{"compound": "Pd6Al5", "space_group": "Immm", "system": "(001) surface, 12.9 Å film", "method": "HISS", "calculated band gap [eV]": 0.00}
{"compound": "intermetallic RhPtNiAl3(110)", "space_group": "P4mm, #99", "system": "film thickness 8.3 Å", "method": "DFT-r2SCAN", "calculated band gap [eV]": 0.00}
{"compound": "NbCo2Cu", "space_group": "Fm-3m", "system": "(110) surface, 6.1 Å film", "method": "DFT-HSE06", "calculated band gap [eV]": 0.00}
{"compound": "aluminum vanadium oxide (AlVO4)", "space_group": "Cmcm, #63", "method": "DFT-PBEsol", "calculated band gap [eV]": 3.11}
{"compound": "InGaSTe", "space_group": "R3m, #160", "system": "2D slab, 3-layer-thick film", "method": "HISS", "calculated band gap [eV]": 1.42}
{"compound": "Pt7Cu2", "space_group": "P-31m", "method": "HSEsol", "calculated band gap [eV]": 0.00}
{"compound": "intermetallic Mn2CoZn", "system": "(110)-oriented film, ≈8 Å thick, Zn → Ge substitution at the outermost Zn sites", "method": "PBEsol+DMFT", "calculated band gap [eV]": 0.00}
{"compound": "AgNiO2", "space_group": "C2/c", "system": "(001) surface, 5.0 Å film", "method": "HSE12", "calculated band gap [eV]": 1.54}